First-principles data

1. reaction Ru(dmpd)* + O* → Ru(CH3C(CH)CHC(CH2)CH3)* + OH* on Ru(10-15), dmpd: 2,4-dimethylpentadienyl: r2SCAN+rVV10//rev-vdW-DF2 (remark: this method puts whole depositions too far uphill) ΔE_rxn (species adsorbed separately) -0.17 eV